Formula, Symmetry, Case, Method, Remark, Result
Al0.67Sc0.33N in the NaCl (B1) structure containing 8.33% magnesium and 8.33% silicon on the metal sites, -, "cell and ions relaxed to zero stress, single Al24Sc16Si4Mg4N48 SQS cell", r²SCAN, the same calculation in HSE06 missed its lab check, theoretical Eg (counting any defect levels) 1.70 eV
"amorphous-phase Al2O3 with a clean, unfunctionalized surface", -, "etch step *AlF2 + HF(g) → *AlF2-F + H (on 1 O), where F is shared with Al (HF splitting its H-F bond; once the site has reacted with 2 HF), at a site with one Al that starts bonded to F at 1.67, F at 1.75, O at 1.87, O at 1.89 and O at 1.94 Å, 1.11 nm² cell", RPBE//r2SCAN+rVV10, not checked against measurements; a barrierless path may exist; a higher saddle may lie on the way; one patch of a glass that a learned potential made; the molecule first splits at other atoms; the saddle covers only a later part of the step, reaction barrier with an intermediate as the reference 0.64 eV; transition-state energy relative to the separated reactants -0.46 eV
gaseous Cu(acac)(NMe3), -, name: (acetylacetonato)(trimethylamine)copper, ωB97M-V without VV10//ωB97X-D3(BJ), -, μ 3.47 D
pristine cobalt (0001) substrate, -, "Si atom (bonded to 2 H and 2 I) of intact adsorbed SiH2I2, surface coverage 1.19 nm⁻²", r2SCAN ΔSCF on r2SCAN+rVV10 geometries, "not checked against measurements; at best metastable, as a reacted form is lower", "work-function-corrected Si 2p3/2 BE shift (adsorbate-free surface Φ added) relative to Si coordinated by 2 H and 2 I in gas-phase SiH2I2 -2.32 eV; ΔEB(Si 2p3/2), initial-state part (vs. Si bound to 2 H and 2 I in gas-phase SiH2I2, adsorbate-free surface WF added) 1.07 eV; final-state (screening) part of the Si 2p3/2 shift (relative to Si bonded to 2 H and 2 I in gaseous SiH2I2, after adding the adsorbate-free surface's work function) -3.39 eV"
amorphous InGaO_x (In/Ga = 3/1), -, "In atom (bonded to 5 O; to 4 O without the defect; 3.77 Å from the defect) at an O vacancy (charge +2; the missing O was bonded to 2 In and 2 Ga; nearest metals Ga at 2.3 Å, In at 2.3 Å, Ga at 2.4 Å, In at 2.6 Å and Ga at 3.4 Å)", LAK on r2SCAN geometries, "such values missed their lab check, which had only other elements; a learned potential made the glass; includes a lasting rearrangement of the glass", indium-115 quadrupolar coupling C_Q -166 MHz
amorphous GaZnO_x (Ga/Zn = 1/2), -, "84 O atoms, melt-quench model no. 7, without defects", r²SCAN, not checked against measurements; a learned potential made the glass, standard deviation of per-atom O 1s binding-energy shifts in the initial-state approximation 0.41 eV; lowest initial-state O 1s BE shift relative to the site average -0.96 eV; most positive initial-state O 1s chemical shift from the average binding energy of these oxygen atoms 1.23 eV
clean platinum (111) surface, -, "reaction Pt(MeCp)Me3 → C9H15Pt* + H* (dissociative adsorption), 1.07 nm² surface cell", r2SCAN+rVV10, this method missed its lab check on barriers; its electronic state is in doubt, transition-state energy relative to the separated reactants -0.76 eV; backward reaction barrier 1.07 eV
cubic niobium (Nb), Im-3m, "F–vacancy complex, F neighboring 5 Nb, incl. vacancy formation, μ_F from HF with H2 as product", PBEsol on rescaled r2SCAN geometries, not checked against measurements, solution energy without ZPE correction 2.15 eV; energy of solution corrected for zero-point vibrations using r2SCAN frequencies 2.08 eV